Computed values

* Al5In3O12 (space group P1): MACE-MPA-0+D3(BJ) (machine-learned potential) formation enthalpy -2.6 eV atom⁻¹
* Au2Ag7In3 (space group Amm2): PBE formation enthalpy 0.0 eV atom⁻¹
* rhombohedral Ge4TeSe3 (space group R3m, rhombohedral): PBE formation enthalpy -0.2 eV atom⁻¹
* monoclinic Cu2Pt (space group P21/m, monoclinic): r²SCAN formation enthalpy -0.1 eV atom⁻¹